When a substitutional gold impurity adjacent to a substitutional boron impurity in diamond cubic Si (space group Fd-3m) (charge 0, spin 1, about C1 symmetry, nucleus: Si with 3 Si at 2.34 to 2.37 Å and 1 Au at 2.49 Å, 4.07 Å from the atom with the most spin) is calculated with DD-PBE0 on HSE06 geometries (remark: the ground state is unsure; the isotropic part lacks core polarization), the ²⁹Si a_iso is -56.8 MHz and the anisotropic HF interaction constant b for ²⁹Si (defined by A∥ = a + 2b) is -13.1 MHz.